Computed values

Within r2SCAN meta-GGA, a Zn atom (bonded to 4 O; 3.27 Å from the defect) at interstitial H (charge -1; as a hydroxyl; nearest metals In at 2.7 Å, Zn at 2.7 Å, Ga at 2.8 Å, Zn at 2.8 Å and Zn at 3.3 Å) in amorphous phase of In-Ga-Zn-O with 5:1:6 cation stoichiometry (remark: such values missed their lab check; a learned potential made the glass; it may ionize in a larger cell; metals trap two of the electrons, and in HSE06 such forms are almost never as stable as charge +1) is found to have an electric quadrupole interaction constant C_Q(⁶⁷Zn) of 23.2 MHz and an asymmetry parameter η of the electric field gradient tensor of 0.19.